DFT results

DFT-HSE06 run on Mg₂ZnO₃ (magnesium zinc oxide) (Cmcm) (remark: doubtful: it includes the strain energy of another functional's geometry) finished: formation energy = -2.38 eV/atom
SevenNet-l3i5 (machine-learned potential) run on CoGaAl2 (Cmcm) finished: formation energy = -0.37 eV/atom
DFT-HSE06 run on LaPdMnGe₂ (lanthanum palladium manganese germanide) (I-4m2) finished: formation energy = -0.87 eV/atom
MS-PBEl run on Nb₃Ti₂CN₄ (P-6m2) finished: formation energy = -0.96 eV/atom
DFT-HSE06 run on intermetallic CrNi₂Ag (P4/mmm) finished: formation energy = 0.62 eV/atom
DFT-r2SCAN run on LiBaAs (P63/mmc) finished: formation energy = -1.20 eV/atom
DFT (LDA) run on K2NaNbO4 (I-4) (remark: doubtful: it includes the strain energy of another functional's geometry) finished: formation energy = -2.44 eV/atom
MACE-MPA-0 (machine-learned potential) run on Hf₃IrAl₃Si₂ (hafnium iridium aluminum silicide) (P-62m) finished: formation energy = -0.78 eV/atom
DFT-PBEsol run on MgY₃O (magnesium yttrium oxide) (Pm-3m) finished: formation energy = -1.27 eV/atom
RPA@r2SCAN run on intermetallic NiAu₃ (P4/mmm) finished: formation energy = 0.05 eV/atom
DFT-r2SCAN run on HfMoN₂ (hafnium molybdenum nitride) (P-6) finished: formation energy = -1.17 eV/atom
DFT-PBEsol run on Zr6Al2GaC3 (C2/m) finished: formation energy = -0.72 eV/atom
DFT-r2SCAN run on BaAl₂As₂ (barium aluminum arsenide) (R-3m) finished: formation energy = -0.80 eV/atom
DFT-r2SCAN run on TaNb3CN (Imm2) finished: formation energy = -0.71 eV/atom
RPA@r2SCAN run on InS (indium sulfide) (F-43m) finished: formation energy = -0.31 eV/atom [observed: InS (Pnnm): formation enthalpy -33.6 kcal/mol (298 K, combustion calorimetry)]
DFT-PBEsol run on Nb6RhNi (Pm-3) finished: formation energy = -0.18 eV/atom
PET-OMat-S (machine-learned potential) run on intermetallic TiNi₂Al₉ (P-1) finished: formation energy = -0.24 eV/atom
DFT (LDA) run on Al2At3 (I41/amd) (remark: doubtful) finished: formation energy = -0.02 eV/atom
DFT-PBEsol run on CuSO4 (I-4) finished: formation energy = -1.11 eV/atom [observed: CuSO4 (orthorhombic, Pnma): formation enthalpy -769.9 kJ/mol (298 K)]
r2SCAN+D3(BJ)-ATM run on Cu₂SnBr₆ (copper tin bromide) (R-3) finished: formation energy = -0.75 eV/atom
DFT-PBEsol run on Al₃AsSb₂ (I-4m2) finished: formation energy = -0.19 eV/atom
r2SCAN+D3(BJ)-ATM run on YAlO₃ (yttrium aluminum oxide) (R-3) finished: formation energy = -3.49 eV/atom [observed: YAlO3 (perovskite, Pnma): formation enthalpy -1813.4 kJ/mol (298 K)]
DFT-PBEsol run on intermetallic W₅Ru₃ (Cmmm) finished: formation energy = 0.10 eV/atom
DFT-PBEsol run on MgCu₂O₄ (magnesium copper oxide) (I4₁/a) finished: formation energy = -1.17 eV/atom